Computed values

Within DFT-r2SCAN, the point defect P_S (site 4 of 5) in 15R-ZnS (1 of 20 replaced) is found to have a substitution energy of 2.58 eV.

The point defect Sb_Sn in tetragonal SnSi2Ge3 (I-4m2) (1 of 5 replaced) was studied in DFT (LDA), where its substitution energy equals 0.65 eV.

Within DFT-PBEsol, the point defect O_B (site 1 of 2) in β-MoB2 (R-3m) (1 of 16 replaced) is found to have a substitution energy of 1.13 eV.

Ge substituting for P in Al2NP (R-3m) (1 in 7) was studied in SCAN (remark: doubtful: it includes the strain energy of another functional's geometry), where its substitution energy equals 1.18 eV.